Calculated properties

Q: What does r2SCAN give for an Al–vacancy defect pair (AlGe–VO) in rutile germanium(IV) oxide (P4_2/mnm, no. 136) (charge +1, atom: Ge with 5 O at 1.77 to 1.88 Å, 2.1 Å from the defect)?
A: The Bader charge of Ge (ground state) is 2.50 e and the change in the Bader charge of Ge (from the perfect crystal) is -0.08 e.

Task: estimate the PBE0-D3(BJ) on r2SCAN+rVV10 geometries result for the reaction Si-C + H2O → Si-OH + H-C of one molecule with one Si-C bond in hydrogenated amorphous silicon carbide (SiC:H) with 42% H (modelled as Si40C44H60) (at one 1.9 Å bond picked as typical, with the attacked Si bonded to 4 C, and the leaving C to 2 H and 2 Si at angles of 106°, 108° and 109° to the bond) (remark: the glass is a bond-switching model).
Answer: computed gap of the cell at Γ (before the molecule comes) 4.47 eV, computed gap of the cell at Γ (with the molecule beside it, before it reacts) 4.45 eV, computed gap of the cell at Γ (at the transition state) 4.46 eV and computed gap of the cell at Γ (in the product) 4.46 eV